First-principles data

HSE06 with r²SCAN's spin-orbit shift predicts that 1L-PtSTe/1L-BiBrTe has a calculated bandgap of the bottom layer of 1.41 eV and a calculated bandgap of the top layer of 1.23 eV.
HSE06 with r²SCAN's spin-orbit shift gives 1L-Mo₀.₂₅W₀.₇₅Se₂/1L-Sb₂Te₃ a calculated bandgap of the bottom layer of 0.718 eV and a calculated bandgap of the top layer of 1.74 eV.
HSE06 with r²SCAN's spin-orbit shift predicts that 1L-SnS₂/1L-GeH (remark: unreliable, as it has next to no gap) has a calculated bandgap of the bottom layer of 1.95 eV and a calculated bandgap of the top layer of 2.46 eV.
HSE06 with r²SCAN's spin-orbit shift gives 1L-WSTe/1L-Mo₀.₇₅W₀.₂₅Se₂ a calculated bandgap of the bottom layer of 1.78 eV and a calculated bandgap of the top layer of 1.65 eV.
HSE06 with r²SCAN's spin-orbit shift predicts that WSi2N4 on MoSi2N4 has a calculated bandgap of the bottom layer of 2.40 eV and a calculated bandgap of the top layer of 2.73 eV.
HSE06 with r²SCAN's spin-orbit shift predicts that 1L-WSi₂N₄/1L-PtSeS has a calculated bandgap of the bottom layer of 2.11 eV and a calculated bandgap of the top layer of 2.73 eV.
HSE06 with r²SCAN's spin-orbit shift predicts that PtTeS on ZrS2 has a calculated bandgap of the bottom layer of 1.98 eV and a calculated bandgap of the top layer of 1.23 eV.
HSE06 with r²SCAN's spin-orbit shift gives 1L-MoSeS/1L-PtSe₂ a calculated bandgap of the bottom layer of 1.74 eV and a calculated bandgap of the top layer of 1.94 eV.
HSE06 with r²SCAN's spin-orbit shift gives 1L-GeH/1L-antimonene a calculated bandgap of the bottom layer of 1.47 eV and a calculated bandgap of the top layer of 1.95 eV.
HSE06 with r²SCAN's spin-orbit shift gives YOI on ZrS2 a calculated bandgap of the bottom layer of 1.98 eV and a calculated bandgap of the top layer of 4.44 eV.
HSE06 with r²SCAN's spin-orbit shift predicts that 1L-LaOCl/1L-Cu₂WS₄ has a calculated bandgap of the bottom layer of 2.48 eV and a calculated bandgap of the top layer of 5.90 eV.
HSE06 with r²SCAN's spin-orbit shift gives 1L-SnS/1L-SnS₂ (remark: unreliable, as it has next to no gap) a calculated bandgap of the bottom layer of 2.46 eV and a calculated bandgap of the top layer of 2.13 eV.